Calculated properties

formula & case & functional & remark & Cu-Cu bond length (min) [Å] & longest Cu-Cu bond distance [Å] & length of the Cu-Cl bond to the adsorbed species [Å] \\
\hline
clean (111) surface of copper & surface Cu atom (bonded to 9 Cu, and to Cl of the adsorbate; level with the adsorbate-free surface's top heavy atom; one of 3 alike) beside the adsorbed product of the step SiH2Cl2 → SiH2Cl* + Cl*, areal coverage of 1.14 per square nanometer & r2SCAN+rVV10 & the product may have lower forms & 2.48 & 2.61 & 2.37 \\